First-principles data

- TmNi4Au (space group F-43m, #216): DFT-r2SCAN L* (CIELAB colour) 85, color coordinate a* -1, b* 6, chroma (C*ab) 6
- C21H16O (space group P-1, #2): DFT-HSE06 calculated smallest direct band-gap energy Eg,dir 3.55 eV, calculated Eg (with SOC) 3.44 eV
- CeMn2Al10 (space group Cmcm, #63): DFT-r2SCAN per-atom electron population of the occupied Al(3p) states 2.1, DOS-weighted average of E − EF over occupied Al 3p states -3.89 eV
- RaSr3Mn4O12 (space group P-6m2): r2SCAN+U E(VB) − E(VB−1) in the spin channel of the valence-band maximum 0.09 eV